Calculated properties

Q: What does DFT-r2SCAN give for tetragonal PtMn2Nb in P4/mmm?
A: The reflectance (450 nm) is 57 %, the reflectance (550 nm) is 57 %, the reflectance (633 nm) is 57 % and the reflectance (650 nm) is 57 %.

Q: What does DFT-r2SCAN give for cubic Fe3PaB in Pm-3m?
A: The reflectance (450 nm) is 55 %, the reflectance (550 nm) is 51 %, the reflectance (633 nm) is 52 % and the reflectance (650 nm) is 53 %.

Task: estimate the DFT-r2SCAN result for cubic La21Mn8C12Bi7 in Fm-3m.
Answer: reflectance (450 nm) 39 %, reflectance (550 nm) 40 %, reflectance (633 nm) 39 % and reflectance (650 nm) 39 %

Task: estimate the DFT-r2SCAN result for La2Mg4RhAu in Amm2.
Answer: reflectance (450 nm) 58 %, reflectance (550 nm) 59 %, reflectance (633 nm) 58 % and reflectance (650 nm) 58 %

Q: What does DFT-r2SCAN give for orthorhombic Ir2CaSr in Amm2?
A: The reflectance (450 nm) is 39 %, the reflectance (550 nm) is 39 %, the reflectance (633 nm) is 35 % and the reflectance (650 nm) is 35 %.

Task: estimate the DFT-r2SCAN result for cubic GaZnCuPt in F-43m.
Answer: reflectance (450 nm) 40 %, reflectance (550 nm) 40 %, reflectance (633 nm) 88 % and reflectance (650 nm) 89 %

Task: estimate the DFT-r2SCAN result for Sc4ZrZn in P4/mmm.
Answer: reflectance (450 nm) 46 %, reflectance (550 nm) 47 %, reflectance (633 nm) 53 % and reflectance (650 nm) 54 %

Task: estimate the r²SCAN+rVV10 result for monoclinic La6SbAs3Se2 in C2/m.
Answer: reflectance (450 nm) 30 %, reflectance (550 nm) 30 %, reflectance (633 nm) 29 % and reflectance (650 nm) 28 %

Task: estimate the DFT-r2SCAN result for tetragonal MnVB4 in I-4m2.
Answer: reflectance (450 nm) 50 %, reflectance (550 nm) 53 %, reflectance (633 nm) 55 % and reflectance (650 nm) 56 %

Q: What does DFT-r2SCAN give for tetragonal AgMgCaGe2 in I-4m2?
A: The reflectance (450 nm) is 49 %, the reflectance (550 nm) is 46 %, the reflectance (633 nm) is 43 % and the reflectance (650 nm) is 43 %.

Q: What does DFT-r2SCAN give for BaScPd in P4/nmm?
A: The reflectance (450 nm) is 33 %, the reflectance (550 nm) is 55 %, the reflectance (633 nm) is 59 % and the reflectance (650 nm) is 58 %.

Task: estimate the DFT-r2SCAN result for tetragonal Ga4PdRh3La2 in P-4m2.
Answer: reflectance (450 nm) 54 %, reflectance (550 nm) 56 %, reflectance (633 nm) 50 % and reflectance (650 nm) 51 %

Q: What does DFT-r2SCAN give for monoclinic InPt2Ba2 in C2/c?
A: The reflectance (450 nm) is 40 %, the reflectance (550 nm) is 53 %, the reflectance (633 nm) is 55 % and the reflectance (650 nm) is 55 %.

Task: estimate the DFT-r2SCAN result for cubic MnW3 in Pm-3n.
Answer: reflectance (450 nm) 57 %, reflectance (550 nm) 62 %, reflectance (633 nm) 65 % and reflectance (650 nm) 65 %

Q: What does DFT-r2SCAN give for orthorhombic CrVHf in Imma?
A: The reflectance (450 nm) is 56 %, the reflectance (550 nm) is 61 %, the reflectance (633 nm) is 66 % and the reflectance (650 nm) is 66 %.

Q: What does DFT-r2SCAN give for cubic ZnPdCoHf in F-43m?
A: The reflectance (450 nm) is 41 %, the reflectance (550 nm) is 52 %, the reflectance (633 nm) is 50 % and the reflectance (650 nm) is 51 %.